Simulation summary

Crystal  Symmetry  Case  Method  Remark  Result
Au4Pb2AsP2Sb  Cm  -  PET-MAD-S 1.6 (machine-learned potential)  -  shear modulus (Hill average) 17.52 GPa; Young's modulus (Hill average) 47.97 GPa; highest zone-centre vibration of the computed cell 403.7 cm⁻¹
NiSb2Te4  R-3m  atomically thin sheet, 2 layers thick  vdW-DF-C09  -  work function 4.2 eV
SrPd2Ge2  I4/mmm  -  r2SCAN  -  density of states within about 0.4 eV of the Fermi level 0.515 states/eV per atom
In2AlP3  P3m1  (11-20) surface, t_film = 8.2 Å  PBE  -  surface energy 0.6 J/m2
Cr2NCl  P3m1  -  PBEsol  doubtful  volume 12 Å³/atom
CsCl-type cobalt aluminide  -  (110) surface, t_film = 8.0 Å  SevenNet-l3i5 (machine-learned potential)  -  surface energy 1.8 J/m2
BiSb3S2Te4  Cm  P_S (next to 3 Bi), substituted fraction x = 1/6  PBE+D3(BJ)  -  substitution energy 1.5 eV
MgHg2S2Se  P3m1  (11-20) surface, 4.2 Å film  PBEsol  -  electron affinity 3.7 eV